DFT results

| Formula | Symmetry | System | Theory | Remark | Result | experimental value |
|---|---|---|---|---|---|---|
| MnIrPt6 intermetallic | I4/mmm | (001) plane strained biaxially by +2.4% | PBEsol | - | density of states within about 0.4 eV of the Fermi level 1.071 states/eV per atom; largest spin moment on one atom 3.962 μB; energy relative to the unstrained cell 16.42 meV/atom; mean in-plane stress, positive in tension 7.045 GPa | - |
| Zr3GeO | Cmcm | - | r2SCAN | - | lattice constant a 3.541 Å; lattice constant b 11.08 Å; lattice constant c 8.561 Å; density 7.165 g/cm³; mean distance to the nearest neighbour 2.390 Å | - |
| Fe6O | P-31m | - | PBEsol | - | volume 10.6 Å³ per atom | - |
| Sc2Pd2Sn intermetallic | P4/mbm | - | r2SCAN | - | energy of formation -0.91 eV per atom | - |
| Ca2Ni2O5 (calcium nickel oxide) | P4/mmm | (110) plane strained biaxially by +1.2% | SG4 | - | volume 11.2 Å³ per atom | - |
| NiSi (nickel silicide) | Pmmn | strained +5.4% in shear between [010] and [100] | r2SCAN | - | mean distance to the nearest neighbour 2.318 Å; shortest distance from Si to its first shell of neighbours 2.318 Å; longest distance from Si to its first shell of neighbours 2.429 Å | - |
| Ba2MnMoO6 (barium manganese molybdenum oxide) | Fm-3m | external pressure of 10 GPa | HSE06 | - | net moment 0.50 μB per atom | - |
| ZnCd5S2Te4 | P3m1 | - | TASK | - | mean electron mass 0.19 electron masses | - |
| RuPt3Al4 intermetallic | P4/mmm | - | r2SCAN | - | density of states within about 0.2 eV of the Fermi level 0.255 states/eV per atom; shear modulus (Hill average) 77.01 GPa; Young's modulus (Hill average) 206.0 GPa; elastic constant C11 318.1 GPa; elastic constant C12 134.4 GPa; elastic constant C13 189.9 GPa | - |
| PtNi4 intermetallic | I4/m | (001) plane strained biaxially by +1.6% | PBEsol | - | energy relative to the unstrained cell 4.524 meV/atom; mean in-plane stress, positive in tension 3.720 GPa | - |
| IrNi5CuPd intermetallic | Immm | - | PBEsol | - | density of states within about 0.2 eV of the Fermi level 1.494 states/eV per atom; spin polarisation near the Fermi level -35.49 %; largest spin moment on one atom 0.424 μB | - |
| Pt8Al intermetallic | I4/mmm | under uniaxial strain of -2% in the [001] direction | GFN1-xTB (tight binding) | - | volume 16.4 Å³ per atom | - |
| MnCo intermetallic | P4/mmm | - | WC | not the ground state | density of states within about 0.2 eV of the Fermi level 1.116 states/eV per atom; mean Fermi velocity 3.644 10⁵ m/s; spin polarisation near the Fermi level 33.71 %; largest spin moment on one atom 0.928 μB | - |
| HfCr2TiN2 (hafnium chromium titanium nitride) | Pm | - | SevenNet-l3i5 (machine-learned potential) | - | volume 11.6 Å³ per atom | - |
| Ti6P2O | C2/m | - | PBEsol | - | density of states within about 0.2 eV of the Fermi level 0.633 states/eV per atom | - |
| Sc2FeAg intermetallic | P4/mmm | - | HSE06 | - | calculated band gap 0.00 eV | - |
| Sc4SiPS2 | Cccm | - | PBEsol | - | volume 18.1 Å³ per atom | - |
| C4H12I4N2 | P-1 | at 1.5 GPa | r2SCAN | - | lowest optical phonon at the zone centre (negative if imaginary) 43.74 cm⁻¹ | - |
| Mg3Hg2SeTe4 | R3m | (0001) plane strained biaxially by +1% | PBEsol | - | mean electron mass 0.05 electron masses | - |
| CdHgSi2P4 | I-4 | - | SOGGA11 | - | calculated band gap 1.00 eV | - |
| CsCl-type LaSb | Pm-3m | - | PET-OMat-S (machine-learned potential) | - | energy of formation -1.01 eV per atom | LaSb (NaCl type, Fm-3m): formation enthalpy = -70.8 kcal/mol |
| Cs2PbTe2 (cesium lead telluride) | Ibam | (001) plane strained biaxially by -1.2% | PBEsol | - | volume 48.3 Å³ per atom | - |
| MnIr3Al2 intermetallic | P-3m1 | magnetic configuration: parallel | PBEsol | - | lattice constant a 4.233 Å; lattice constant c 5.189 Å; density 14.14 g/cm³; mean distance to the nearest neighbour 2.582 Å | - |
| LiCuIn2Se2S2 | C2 | - | r2SCAN | - | volume 23.6 Å³ per atom | - |